DFT results

According to PET-OMat-S (machine-learned potential), HfIrCu (Cmcm, orthorhombic) (+1.6% isotropic strain within the (010) plane) has a strain energy E_s of 6.306 meV per atom and an avg. in-plane stress (+ = tension) of 3.755 GPa.
According to PET-MAD-S 1.6 (machine-learned potential), InGaBP3 (Imm2, orthorhombic) has a G_VRH of 55.12 GPa, an aggregate Young's modulus Y (VRH) of 138.5 GPa, a polycrystalline Poisson's ratio ν (Hill average) of 0.256, a Vickers hardness H_V from an empirical formula of 8.323 GPa, a longitudinal sound speed in the polycrystalline material of 6.269 km/s and a transverse sound velocity v_t of the polycrystalline aggregate of 3.589 km/s.
At the HSE06+D3 level, ZrSe2I2 (C2/m, monoclinic) shows a volume of 33.5 Å3/atom.
At the r²SCAN+rVV10 level, IrCuGa4 (P4/mmm, tetragonal) shows an E_f of -0.26 eV atom⁻¹.